First-principles data

MnFeNb₄O₁₂ in P2₁2₁2, No. 18 was studied in derived from the RPA on the spins' coupling (on r²SCAN+U's orbitals) (remark: too small to rank the orders), where its RPA energy of the ferromagnetic state relative to the most stable antiparallel order equals 1.8 meV per magnetic atom.